Computed values

crystal  symmetry  case  functional  remark  result
barium diselenide  C2/c  Vac_Se  DD-RSH-CAM  -  transition level ε(0/2−) measured from the VBM 1.65 eV; transition level ε(0/2−) measured down from the CBM 0.34 eV
barium silicofluoride  R3̄m  Cr_Si  hybrid DFT (HSE06)  -  transition level ε(1+/0) measured from the VBM 1.04 eV; donor ionization energy (1+/0) 9.12 eV; acceptor ionization energy (0/1−) 3.53 eV; transition level ε(0/1−) measured down from the CBM 6.63 eV; transition level ε(1−/2−) measured from the VBM 8.51 eV; transition level ε(1−/2−) measured down from the CBM 1.65 eV
gallium monophosphide  -  nearest-neighbor Hᵢ–Vac_P pair  DFT (r2SCAN)  v_P–H_i(-2) can rearrange into a lower defect; v_P–H_i can rearrange into a lower defect  transition level ε(1−/2−) measured from the VBM 1.40 eV
Al2 Ga3 P3 S3  Pmm2  Eu_Ga, Wyckoff site 2h, x = 0.5, y = 0.17, z = 0.49  r²SCAN with HSE06 band edges  -  transition level ε(1+/0) measured from the VBM 0.43 eV; donor ionization energy (1+/0) 2.24 eV; acceptor ionization energy (0/1−) 1.16 eV; transition level ε(0/1−) measured down from the CBM 1.51 eV
2H-tungsten(IV) sulfide  -  Nb_W  r²SCAN+rVV10 with HSE06 band edges  -  acceptor ionization energy (0/1−) 0.10 eV; transition level ε(0/1−) measured down from the CBM 1.56 eV
Ge2 N2 O1  Cmc2₁  N_Ge  r²SCAN with HSE06 band edges  -  transition level ε(1+/0) measured from the VBM 2.32 eV; donor ionization energy (1+/0) 2.11 eV; acceptor ionization energy (0/1−) 2.43 eV; transition level ε(0/1−) measured down from the CBM 2.00 eV; transition level ε(1−/2−) measured from the VBM 3.80 eV; transition level ε(1−/2−) measured down from the CBM 0.63 eV
C₁₀H₁₂CdN₄O₄  P1̄  Vac_H, atomic position 2i: 0.32, 0.55, 0.2  r²SCAN+rVV10 with HSE06 band edges  -  transition level ε(1+/0) measured from the VBM 2.36 eV; donor ionization energy (1+/0) 2.57 eV; acceptor ionization energy (0/1−) 2.81 eV; transition level ε(0/1−) measured down from the CBM 2.12 eV
4H-carborundum  P6₃mc  nearest-neighbor Cᵢ–Cl_C pair  hybrid DFT (HSE06)  Cl_C–C_i(0) has rearranged away from the named sites; Cl_C–C_i(-1) has rearranged away from the named sites  acceptor ionization energy (0/1−) 2.91 eV; transition level ε(0/1−) measured down from the CBM 0.23 eV
defect chalcopyrite CdAl2Te4  I-4  Al on Cd's site  DD-RSH-CAM  further charges may be stable  transition level ε(1+/1−) measured from the VBM 2.36 eV; transition level ε(1+/1−) measured down from the CBM 0.53 eV
novgorodovaite (Ca₂(C₂O₄)Cl₂·2H₂O)  -  S_O, crystallographic position 8j, x/a = 0.11, y/b = 0.32, z/c = 0.99  r²SCAN with HSE06 band edges  further charges may be stable  transition level ε(2+/1+) measured from the VBM 0.74 eV; transition level ε(2+/1+) measured down from the CBM 4.52 eV; transition level ε(1+/0) measured from the VBM 1.24 eV; donor ionization energy (1+/0) 4.02 eV
Cs₅BiMo₄O₁₆ (cesium bismuth molybdenum oxide)  C2/c  F_O, crystallographic site 8f, atomic coordinates (0.2, 0.44, 0.49)  r²SCAN with HSE06 band edges  -  transition level ε(1+/0) measured from the VBM 3.56 eV; donor ionization energy (1+/0) 1.31 eV; acceptor ionization energy (0/1−) 4.35 eV; transition level ε(0/1−) measured down from the CBM 0.52 eV
MgCdSe2  R3m  Co on Mg's site  r²SCAN+rVV10 with HSE06 band edges  -  transition level ε(1+/0) measured from the VBM 0.04 eV; donor ionization energy (1+/0) 2.27 eV
calcium dicarbide  I4/mmm  B_C  hybrid DFT (HSE06)  -  transition level ε(1+/0) measured from the VBM 2.54 eV; donor ionization energy (1+/0) 0.07 eV
monoclinic hafnium dioxide  -  Y_Hf  PBE0  the host may rearrange around Y_Hf(+1)  transition level ε(1+/0) measured from the VBM 0.63 eV
Al1 Cu1 S1 Se1  I2₁2₁2₁  Yb_Cu  hybrid DFT (HSE06)  -  transition level ε(1+/1−) measured from the VBM 2.32 eV; transition level ε(1+/1−) measured down from the CBM 0.30 eV
C3A  I4/mmm  Vac_O, 8g (0, 0.5, 0.08)  r²SCAN with HSE06 band edges  -  transition level ε(1−/2−) measured from the VBM 4.11 eV; transition level ε(1−/2−) measured down from the CBM 0.10 eV